Calculated properties

Within r2SCAN meta-GGA, orthorhombic TaS2F (space group Imma) is found to have a DOS near E_F (about ±0.2 eV) of 0.137 states/eV per atom.
InBi (space group F-43m) was studied in PET-MAD-S 1.6 (machine-learned potential), where its average κ_L at 300 K equals 14.08 W/m-K and its mean κ_lat of the monoisotopic crystal at T = 300 K equals 14.09 W/m-K. Experimentally, InBi (P4/nmm) has a thermal conductivity of 0.011 W/(cm K).
Within HISS, NiAs-type CuSn (space group P63/mmc) (biaxially strained by +2% in the (0001) plane) (remark: without LO-TO splitting) is found to have a highest Γ-point phonon frequency of 234 cm-1.
cubic CoCr2 (space group Fd-3m) (biaxially strained by -1.5% in the (111) plane) was studied in HSE06 hybrid DFT (remark: without LO-TO splitting), where its highest Γ-point phonon frequency equals 326 cm-1.
monoclinic ordered MgSi0.5Ge0.5O3 (space group C2/m) was studied in rigid-ion Morse (force field), where its average volume per atom equals 9.1 Å^3/atom.
Within SevenNet-0 (machine-learned potential), rhombohedral Al3IrTi2 (space group R-3m) is found to have an average volume per atom of 15.6 Å^3/atom.
monoclinic Nb2Pb2O7 (space group C2/m) (with the lattice vectors of Sn2Nb2O7) was studied in r2SCAN meta-GGA, where its average distance from each atom to its closest neighbor equals 1.942 angstrom and its average distance from the Pb site to its 4 nearest neighbors equals 2.369 angstrom.
Within PET-OMat-S (machine-learned potential), trigonal ScLiTe2 (space group P3m1) is found to have a K_0 of 32 GPa.
Within HSE06 hybrid DFT, rhombohedral ordered Ba0.5Sr0.5SO4 (space group R-3) is found to have an average volume per atom of 14.9 Å^3/atom.
AuCoO2 (space group R-3m) was studied in r2SCAN meta-GGA, where its cell parameter a equals 2.883 angstrom, its c-axis length equals 18.25 angstrom, its density equals 10.91 g cm⁻³, its average distance from each atom to its closest neighbor equals 1.960 angstrom and its average distance from Co to its 6 nearest neighbors equals 1.915 angstrom.
Within PET-OMAD-S (machine-learned potential), hexagonal W3TiCN3 (space group P-6m2) is found to have a lowest optical-branch frequency at the BZ center (negative for an imaginary mode) of 171.3 cm-1.
Within MACE-MPA-0 (machine-learned potential), ZrScAg8 (space group P4/m) is found to have a ΔE_f of -0.10 eV per atom.